compound; space group; method; remark; result
MoBO4; I-4, #82; PET-OMat-S (machine-learned potential); "doubtful: it relaxed to a cell whose proportions differ from the given one's by over 8%; without LO-TO splitting"; ω_max(Γ) 954 1/cm
Hf2Mn; I4/mmm, #139; AM05; -; mean atomic volume 17.1 A^3/atom